## 2H-molybdenum ditelluride in P6₃/mmc, hexagonal, calcium at the molybdenum position (Ca_{Mo})
HSE results
distance from the Ca atom to its nearest neighbour, Te (charge 0): 2.91 Å
displacement of the Ca atom from the lattice site (charge 0): 0.02 Å
distance from the Ca atom to its nearest neighbour, Te (charge -1): 2.92 Å
displacement of the Ca atom from the lattice site (charge -1): 0.01 Å
distance from the Ca atom to its nearest neighbour, Te (charge -2): 2.92 Å
displacement of the Ca atom from the lattice site (charge -2): 0.05 Å